First-principles data

According to PET-OMat-S+D3(BJ) (machine-learned potential), RbTlCdSe2 (space group C2/m) (remark: without LO-TO splitting) has a top zone-centre optical mode of 170 cm⁻¹.
At the PET-OMat-S (machine-learned potential) level, Mo2WMn6Si3 (space group C2/m) shows a cell volume per atom of 12.1 Å³ per atom.
At the HSE12s level, the (001) surface of KTlCl4 (space group I41/a) (t_film = 7.5 Å) shows a CBM depth below vacuum of 4.50 eV.
According to r²SCAN, a (100) film of Ba2Cu2O3 (thickness t ≈ 13 Å (ordered-cell indices), Ca substitution at the outermost Ba sites) has a CBM depth below vacuum of 2.28 eV.
At the r²SCAN level, a neutral vacancy on the tantalum sublattice (VTa) (site 1 of 3) in Ta3NbC (space group P-1) (calculated in a cell of 30 atoms) shows an average nearest-neighbor outward relaxation at the defect site of -0.178 Å and a maximum atomic displacement in the host lattice of 0.193 Å.
According to r²SCAN, a neutral vacancy on the beryllium sublattice (VBe) in MgBe2P2 (space group P-3m1) (calculated in a cell of 45 atoms) has an average nearest-neighbor outward relaxation at the defect site of 0.024 Å and a maximum atomic displacement in the host lattice of 0.100 Å.
At the GAM level, the (100) surface of Pt4Ni4Ga (space group I4/mmm) (7.8 Å film) shows a N(E) within ~0.2 eV of EF of 1.336 states/eV per atom, a degree of spin polarisation around EF of -67.54 % and a max. atomic spin moment ms of 0.694 μ_B.
According to r²SCAN, the (100) surface of CoNiSi2 (space group P21) (t_film = 8.8 Å) has a γ_surf of 2.10 J m⁻².
According to HSE06, germanium incorporated on the antimony sublattice (GeSb) (site 3 of 3) in Ga2AlAsSb2 (space group P2) (1 out of 8) has a calculated widest band gap in the vicinity of the Fermi level of 0.891 eV and a calculated energy gap between occupied and unoccupied states of 0.000 eV.
According to r2SCAN+SOC, neutral hydrogen at an interstitial site (H_i) in La6IrP2Se3 (space group P-1) (calculated in a cell of 36 atoms) has a N(E) within ~0.4 eV of EF of 0.479 states/eV per atom.
According to HSEsol, the (11-20) surface of CdInSbS (space group R3m) (4.4 Å film) has a calculated direct gap Eg,dir of 2.592 eV.
At the HSE06 level, SrCaNiZn (space group R3m) (remark: doubtful: it includes the strain energy of another functional's geometry) shows an E_f of -0.14 eV per atom.